{"compound": "ordered PtGe0.5Sn0.5", "space_group": "#43", "method": "optB88-vdW", "mean density of states in a window of roughly ±0.4 eV centred on E_F [states/eV per atom]": 0.410}
{"compound": "CsYMnCl6", "space_group": "P-31c", "method": "BEEF-vdW", "highest spin magnetic moment among all atomic sites [Bohr magnetons]": 4.495}
{"compound": "USbAsO6", "system": "2D form, +2% biaxial strain in its plane", "method": "HISS", "remark": "doubtful", "conduction band minimum below the vacuum level [eV]": 2.8}
{"compound": "MoSiC2", "space_group": "#160", "method": "SevenNet-0 (machine-learned potential)", "formation enthalpy [eV atom⁻¹]": 0.1}
{"compound": "ordered In0.75Ga0.25PO4", "space_group": "#5", "method": "DFT-PBEsol", "average electron effective mass [m0]": 0.29}
{"compound": "monoclinic yttrium orthoniobate", "system": "+1.12% shear strain between [100] and [010]", "method": "DFT-PBEsol", "hole effective mass (harmonic mean over directions) [m0]": 1.771, "E(ε) − E(0) [meV per atom]": 0.293, "shearing stress (τ) [GPa]": 0.699}
{"compound": "ordered Hg0.8Zn0.2Se0.8Te0.2", "space_group": "#44", "system": "-2% biaxial strain in the (001) plane", "method": "DFT-r2SCAN", "E(ε) − E(0) [meV per atom]": 3.377, "⟨σ_∥⟩ (tension positive) [GPa]": -0.906}
{"compound": "Sc4RuFe", "space_group": "#97", "system": "at 4 GPa", "method": "DFT-PBEsol", "volume [Å³/atom]": 18}